First-principles data

| crystal | case | method | remark | core-level Al 2p3/2 binding-energy shift (relative to the substrate's own line) [eV] | initial-state part of the Al 2p3/2 shift (relative to the substrate's own line) [eV] | final-state (screening) part of the Al 2p3/2 shift (relative to the substrate's own line) [eV] |
|---|---|---|---|---|---|---|
| bare a-Al2O3 surface | surface Al atom (bonded to 3 O, and to S of the adsorbate; level with the adsorbate-free surface's top heavy atom) beside reacted EtSH (split into C2H5S (on Al) and H (on O)), 0.90 nm⁻² coverage | r2SCAN ΔSCF on r2SCAN+rVV10 geometries | its lab check passed, but had no case like this; one small patch, and a learned potential made the glass; other products may be lower | -0.68 | -0.71 | 0.03 |